Relaxed structures from a DFT study of Co substituting for Al at the coincidence interface of NiAl(110) with Si-terminated 3C-SiC(111)

They can include metastable forms and reference structures, such as a clean host or a free molecule. Learned potentials proposed many of the starting structures, and made any amorphous part.

A slab (Al59C56CoNi60Si56, net moment 12.6 μB), relaxed in r2SCAN with the first 48 atoms held:
232
Lattice="0 8.0993 0 -14.3177 0 0 0 0 33.24" pbc="T T F"
Si -14.271 0.016 14.029
Si -2.995 0.574 14.04
Si -0.983 2.911 14
Si -4.018 3.498 13.998
Si -13.252 5.197 14.044
Si -1.98 5.768 14.022
Si -5.034 6.35 14.031
Si -8.126 6.944 14.022
Si -6.059 1.154 14.105
Si -9.154 1.729 14.142
Si -12.248 2.318 14.051
Si -7.07 4.089 14.058
Si -10.185 4.643 14.057
Si -11.228 7.547 14.056
C -2.678 2.324 14.635
C -5.705 2.917 14.592
C -0.622 4.632 14.622
C -3.672 5.217 14.618
C -12.92 6.954 14.571
C -1.64 7.537 14.625
C -4.682 0.003 14.721
C -10.888 1.192 14.744
C -13.958 1.771 14.692
C -8.787 3.513 14.713
C -11.867 4.051 14.686
C -6.752 5.821 14.674
C -9.829 6.373 14.699
C -7.776 0.564 14.789
Al -10.721 2.905 16.445
Ni -0.546 0.825 16.458
Ni -3.714 1.017 16.47
Al -13.605 2.851 16.503
Al -2.242 3.004 16.506
Al -5.167 3.062 16.527
Ni -9.293 4.966 16.465
Al -13.447 6.874 16.506
Al -2.092 6.977 16.52
Al -7.948 3.015 16.563
Ni -12.108 4.766 16.646
Ni -0.666 4.854 16.634
Ni -3.642 5.084 16.633
Ni -6.503 5.178 16.638
Al -10.624 6.894 16.598
Al -7.863 7.052 16.592
Al -5.022 7.127 16.579
Ni -11.882 0.852 16.651
Ni -6.678 0.978 16.685
Ni -9.283 0.918 16.761
Co -3.718 5.206 5.022
Si -3.044 0.529 6.49
Si -6.114 1.125 6.515
Si -9.177 1.709 6.521
Si -12.238 2.283 6.515
Si -0.99 2.864 6.487
Si -4.064 3.501 6.535
Si -7.141 4.023 6.503
Si -10.193 4.598 6.525
Si -13.259 5.17 6.515
Si -2.037 5.728 6.474
Si -5.077 6.29 6.492
Si -8.154 6.914 6.519
Si -11.215 7.492 6.518
Si -14.286 8.063 6.509
C -7.81 0.559 7.122
C -10.873 1.135 7.125
C -13.943 1.71 7.099
C -2.71 2.293 7.054
C -5.759 2.875 7.089
C -8.83 3.447 7.132
C -11.891 4.025 7.123
C -0.644 4.604 7.094
C -6.789 5.762 7.107
C -9.85 6.344 7.125
C -12.915 6.917 7.109
C -1.669 7.484 7.082
C -4.749 8.059 7.078
C -3.711 5.196 7.242
Si -7.802 0.566 9.026
Si -10.869 1.142 9.027
Si -13.941 1.717 9.004
Si -2.699 2.3 8.988
Si -5.758 2.881 9.015
Si -8.824 3.455 9.034
Si -11.889 4.031 9.027
Si -0.644 4.611 8.998
Si -6.778 5.769 9.013
Si -9.845 6.351 9.028
Si -12.913 6.924 9.015
Si -1.668 7.496 8.992
Si -4.738 8.075 8.996
Si -3.709 5.198 9.061
C -12.571 0.569 9.631
C -1.331 1.147 9.598
C -4.397 1.721 9.612
C -13.592 3.458 9.62
C -2.337 4.034 9.622
C -5.419 4.621 9.644
C -8.478 5.201 9.641
C -11.542 5.778 9.639
C -0.295 6.354 9.617
C -3.365 6.946 9.636
C -6.435 7.512 9.629
C -9.501 8.096 9.648
C -7.456 2.305 9.651
C -10.522 2.88 9.658
Si -9.499 0.006 11.546
Si -12.574 0.575 11.528
Si -1.329 1.155 11.502
Si -4.391 1.73 11.523
Si -13.592 3.47 11.515
Si -2.335 4.048 11.505
Si -5.411 4.625 11.529
Si -8.473 5.2 11.536
Si -11.544 5.78 11.538
Si -0.292 6.361 11.518
Si -3.357 6.948 11.524
Si -6.423 7.522 11.528
Si -7.45 2.308 11.564
Si -10.518 2.886 11.56
C -14.277 0.018 12.126
C -3.023 0.589 12.14
C -0.975 2.894 12.115
C -4.033 3.477 12.107
C -13.239 5.202 12.132
C -1.99 5.792 12.118
C -5.06 6.377 12.138
C -8.129 6.952 12.146
C -6.089 1.149 12.176
C -9.152 1.736 12.212
C -12.229 2.316 12.158
C -7.109 4.059 12.158
C -10.17 4.632 12.162
C -11.193 7.531 12.159
Al -2.143 0.927 18.433
Ni -0.653 6.975 18.449
Al -13.556 0.881 18.499
Al -5.041 0.973 18.535
Ni -0.729 2.916 18.512
Ni -6.502 3.007 18.519
Ni -3.639 2.978 18.471
Ni -12.105 6.942 18.513
Ni -3.56 7.024 18.527
Ni -12.136 2.877 18.554
Ni -9.328 2.937 18.551
Al -13.573 4.924 18.568
Al -10.697 4.937 18.573
Al -7.898 4.995 18.586
Al -5.035 5.017 18.585
Al -2.147 4.975 18.552
Ni -9.273 7.007 18.613
Ni -6.452 7.056 18.615
Al -10.704 0.898 18.677
Al -7.891 0.951 18.699
Ni -3.565 0.915 20.498
Ni -0.721 0.932 20.484
Al -2.159 2.94 20.547
Al -2.128 7.004 20.548
Ni -12.183 0.933 20.602
Ni -6.415 0.909 20.625
Al -13.609 2.937 20.565
Al -10.733 2.948 20.611
Al -7.866 2.958 20.616
Al -5.01 2.95 20.572
Ni -12.169 4.962 20.572
Ni -9.3 4.976 20.593
Ni -6.431 4.982 20.605
Ni -3.568 4.971 20.597
Ni -0.719 4.967 20.578
Al -13.597 6.995 20.554
Al -10.74 6.986 20.617
Al -7.861 6.993 20.649
Al -4.985 7.004 20.6
Ni -9.301 0.919 20.692
Al -2.14 0.921 22.549
Al -13.628 0.921 22.581
Al -10.756 0.923 22.636
Al -7.848 0.921 22.639
Al -4.974 0.921 22.604
Ni -12.187 2.948 22.629
Ni -9.302 2.938 22.64
Ni -6.407 2.94 22.637
Ni -3.571 2.955 22.618
Ni -0.721 2.954 22.613
Al -13.603 4.974 22.592
Al -10.741 4.973 22.607
Al -7.85 4.968 22.638
Al -4.997 4.966 22.638
Al -2.153 4.97 22.616
Ni -12.189 7.007 22.622
Ni -3.567 6.984 22.636
Ni -0.72 6.988 22.599
Ni -9.306 7.004 22.656
Ni -6.402 6.988 22.665
Ni -12.191 0.923 24.622
Ni -9.303 0.919 24.634
Ni -6.417 0.918 24.61
Ni -3.548 0.92 24.582
Ni -0.724 0.922 24.596
Al -13.607 2.944 24.634
Al -10.744 2.946 24.641
Al -7.868 2.949 24.633
Al -2.135 2.946 24.619
Ni -12.179 4.964 24.609
Ni -9.314 4.971 24.606
Ni -0.706 4.965 24.611
Al -13.606 6.994 24.629
Al -10.75 6.994 24.643
Al -7.872 6.993 24.644
Al -2.126 6.993 24.62
Al -4.992 2.958 24.687
Ni -6.407 4.976 24.682
Ni -3.578 4.974 24.676
Al -4.987 6.983 24.703
Ni -9.317 2.943 26.549
Ni -6.519 2.917 26.539
Ni -3.474 2.916 26.535
Ni -6.522 7.031 26.547
Ni -3.46 7.03 26.543
Ni -0.696 6.993 26.549
Ni -12.177 2.941 26.551
Ni -0.702 2.948 26.552
Ni -12.178 6.996 26.55
Ni -9.323 7 26.555
Al -13.607 0.921 26.741
Al -10.746 0.922 26.741
Al -7.874 0.924 26.748
Al -4.988 0.922 26.7
Al -2.125 0.924 26.747
Al -13.592 4.969 26.735
Al -10.743 4.969 26.733
Al -7.892 4.971 26.718
Al -2.122 4.969 26.724
